With r2SCAN with spin-orbit coupling, we obtain for anti-Ruddlesden-Popper Ca4OSb2 an energy separation between the valence-band maximum and the split-off band in r2SCAN of 0.555 eV, a r2SCAN spin splitting at the valence band maximum of 0.000 meV, a Rashba spin-orbit coupling strength at the top of the valence band in r2SCAN of 0.00 eV Å, a spin splitting at the bottom of the conduction band with the r2SCAN meta-GGA of 0.000 meV and a r²SCAN conduction-band-edge Rashba constant of 0.00 eV Å.
With r2SCAN with spin-orbit coupling, we obtain for As2SrZn2 [P-3m1] an energy separation between the valence-band maximum and the split-off band in r2SCAN of 0.287 eV, a r2SCAN spin splitting at the valence band maximum of 0.000 meV, a Rashba spin-orbit coupling strength at the top of the valence band in r2SCAN of 0.00 eV Å, a spin splitting at the bottom of the conduction band with the r2SCAN meta-GGA of 0.000 meV and a r²SCAN conduction-band-edge Rashba constant of 0.00 eV Å.
Calculations on Hg3Ga2Te5Br2 [C2] with r2SCAN with spin-orbit coupling yield an energy separation between the valence-band maximum and the split-off band in r2SCAN of 0.678 eV, a r2SCAN spin splitting at the valence band maximum of 20 meV, a Rashba spin-orbit coupling strength at the top of the valence band in r2SCAN of 0.55 eV Å, a fraction of the valence-band-edge spin texture along a single axis (r2SCAN) of 100 % and a r²SCAN-calculated overall uniaxial share of spin polarisation at the valence band edge of 96 %.
Calculations on CdLi2SnTe4 [I-4] with r2SCAN with spin-orbit coupling yield an energy separation between the valence-band maximum and the split-off band in r2SCAN of 0.821 eV, a r2SCAN spin splitting at the valence band maximum of 1 meV, a Rashba spin-orbit coupling strength at the top of the valence band in r2SCAN of 0.10 eV Å, a fraction of the valence-band-edge spin texture along a single axis (r2SCAN) of 50 % and a r²SCAN-calculated overall uniaxial share of spin polarisation at the valence band edge of 50 %.
Calculations on AsRbTeZn2 [I4mm] with r2SCAN with spin-orbit coupling yield an energy separation between the valence-band maximum and the split-off band in r2SCAN of 0.524 eV, a r2SCAN spin splitting at the valence band maximum of 0.000 meV, a Rashba spin-orbit coupling strength at the top of the valence band in r2SCAN of 0.02 eV Å, a spin splitting at the bottom of the conduction band with the r2SCAN meta-GGA of 0.000 meV and a r²SCAN conduction-band-edge Rashba constant of 0.01 eV Å.
With r2SCAN with spin-orbit coupling, we obtain for CuCdAsSe4 [I-4] an energy separation between the valence-band maximum and the split-off band in r2SCAN of 0.233 eV, a r2SCAN spin splitting at the valence band maximum of 23 meV, a spin splitting at the bottom of the conduction band with the r2SCAN meta-GGA of 1 meV, a r²SCAN conduction-band-edge Rashba constant of 0.18 eV Å and a r²SCAN single-axis weight of the spin polarisation at the bottom of the conduction band of 50 %.